- S-doped Mo Σ19(116) grain boundary (large-volume substitutional site): LDA (SIESTA, on a learned potential's structure, basis: double-ζ polarised, mesh ang: 28, transmission mesh ang: 130) specific resistance 0.829 fΩ m²
- a Σ11(113) grain boundary in Cu with O for its roomy atom and its tight atom taken out, in a 3-fold cell: LDA (CP2K, on a learned potential's structure, mesh ang: 28, transmission mesh ang: 130) specific resistance 0.536 fΩ m²
- a (11-22) grain boundary in Ru with S in hole 1 and O in hole 3: r2SCAN (our DFT code, on a learned potential's structure, cutoff ev: 500, mesh ang: 28, transmission mesh ang: 130) specific resistance 0.832 fΩ m²
- a (20-21) grain boundary in Ru with O in hole 1: r2SCAN (CP2K, on a learned potential's structure, mesh ang: 28, transmission mesh ang: 130) specific resistance 0.801 fΩ m²
- Σ3(111) Cu bicrystal with C inserted at grain-boundary interstitial site 1 (3× supercell): LDA (SIESTA, on a learned potential's structure, single-ζ) specific resistance 0.492 fΩ m²
- a Σ3(111) grain boundary in Cu with its tight atom taken out, in a 4-fold cell: r2SCAN (our DFT code, on a learned potential's structure, transmission mesh ang: 130) specific resistance 0.185 fΩ m²